Calculated properties

Within PBEsol, tetragonal Li4AgBr5 (space group I4/mmm) is found to have an electron effective mass of 0.38 mₑ.
Within PBEsol, CdZnGe2O6 (space group R3) is found to have an electron effective mass of 0.19 mₑ.